According to r²SCAN+D3(BJ), MgV2O2F8 (C2/m) has a unit cell dimension a of 8.466 Å, a length of lattice vector b of 6.399 Å, a c lattice constant of 7.506 Å, a density of 2.845 g cm⁻³, a mean nearest-neighbour distance of 1.752 Å and a lattice angle β of the conventional cell of 117.1 degrees.

At the HSE level, an Al dopant on an In site (site 3 of 3) in In3Ga3P2Sb4 (Cm) (1 in 9) shows a density of states N(E) averaged over approximately EF ± 0.4 eV of 0.042 states/eV per atom.

At the DFT-LDA level, the (010) surface plane of NaLiTe (Pnma) (6.8 Å film) shows an electron affinity (EA) of 2.96 eV.

According to GGA-PBEsol, a Sb dopant on a Ta site (site 1 of 2) in SrTa4O11 (P6322) (1 in 8) has a ΔE_sub of 5.26 eV.

According to r²SCAN, a neutral Sn vacancy (site 3 of 8) in Sn8Ge2S9Se (P1) (40-atom cell, from the pure elements) (remark: doubtful: it includes the strain energy of another functional's geometry) has a formation energy E_f of -0.04 eV.

According to GGA-PBEsol, Rh3Co2Ru2Ti (Pmm2) has a net magnetic moment μ of 0.41 μ_B/atom.

According to DFT-LDA, a neutral Al-on-Ga antisite defect (site 4 of 5) in Ga5AlSb6 (Pm) (24-atom cell, from the pure elements) (remark: doubtful: it includes the strain energy of another functional's geometry) has a formation energy E_f of -0.10 eV.

According to HSE, the (010) surface plane of Ba2GeBi2 (C2/m) (6.9 Å film) has a computed bandgap of 0.51 eV.

According to PET-OMat-S (machine-learned potential), the (111) surface plane of Ti6In2N (Fm-3m) (19.1 Å film) has a specific surface energy of 1.50 J/m2.

At the r²SCAN+rVV10 level, a Pb dopant on a Bi site (site 2 of 3) in AgBi3O4Br2 (Amm2) (1 in 9) shows a net spin magnetization integrated over the cell of 1 μB and a maximum atom-resolved spin moment of 0.425 μB.

At the r²SCAN level, a Hf dopant on a Nb site in Ca2LaNbO6 (R3) (1 in 4) shows a net spin magnetization integrated over the cell of 1 μB and a maximum atom-resolved spin moment of 0.177 μB.

At the MACE-MPA-0 (machine-learned potential) level, AlIn3O6 (Cm) shows a formation energy from the elements of -1.95 eV atom⁻¹.